DFT results

[r²SCAN+rVV10] Si(nPr)(OMe)3 adsorbed on bare β-Mo2N(001), 0.69 intact molecules per nm² (remark: the surface is metastable, as it has a lower form): d_min(O_ads-Mo_surf) = 2.15 Å, d_min(Si_ads-N_surf) = 1.78 Å, largest adsorption-induced change in Si-O bond length = 0.197 Å, largest adsorption-induced change in Si-C bond length = 0.031 Å, largest adsorption-induced change in C-H bond length = 0.017 Å
[rev-vdW-DF2] Si(nPr)(OMe)3 adsorbed on bare Mo(110), 0.65 intact molecules per nm² (remark: at best metastable, as a reacted form is lower in r2SCAN+rVV10): d_min(O_ads-Mo_surf) = 2.31 Å
[rev-vdW-DF2] CO₂ adsorbate on Mo₅Si₃(110), Si-terminated: d_min(O–Mo), adsorbate O to surface Mo = 2.12 Å, d_min(C–Si), adsorbate C to surface Si = 1.95 Å, maximum O-C bond length within the adsorbate = 1.42 Å